We ran derived from the RPA on formation and cohesion (on PBEsol's orbitals) on Sr2Ga3 (space group Cmcm) and found that its E_form(RPA) of the compound, normalized to one Sr atom is -1.23 eV.